Calculated properties

r²SCAN gives the (001) surface plane of BaRuO4F in P-1, No. 2 (terminated by O over F) a magnetic moment within the atomic spheres of the uppermost Ru atoms of 0.37 μ_B.

r²SCAN gives the (301) surface plane of Ba3IrO7 in P4/mbm, No. 127 (terminated by 2 O over Ba) a magnetic moment within the atomic spheres of the uppermost Ir atoms of 0.65 μ_B.

r²SCAN predicts that the (001) surface of TaCrP in Pnma (ending in Cr over P) has a magnetic moment within the atomic spheres of the uppermost Cr atoms of 3.41 μ_B.

r²SCAN+rVV10 predicts that the (100) surface plane of C8H6Br2Cl2CuN4 in P2_1/c, No. 14 (terminated by Br over Cl) has a magnetic moment within the atomic spheres of the uppermost Cu atoms of 0.55 μ_B.

r²SCAN gives the (102) surface plane of Ba2CuF6 in I4/mmm, No. 139 (terminated by a half layer of F over Ba) a magnetic moment within the atomic spheres of the uppermost Cu atoms of 0.70 μ_B.

r²SCAN+U gives the (110) surface plane of MgV3O7 in Pnma, No. 62 (terminated by O over V and 2 O) a magnetic moment within the atomic spheres of the uppermost V atoms of 1.22 μ_B.

r²SCAN+U predicts that the (0001) surface of BaAg2MnV2O8 in P-3 (ending in half a plane of Ba over O) has a magnetic moment within the atomic spheres of the uppermost Mn atoms of 4.14 μ_B.

r²SCAN predicts that the (100) surface of V12O29 in C2/m (ending in half a plane of O over O and O) has a magnetic moment within the atomic spheres of the uppermost V atoms of 0.01 μ_B.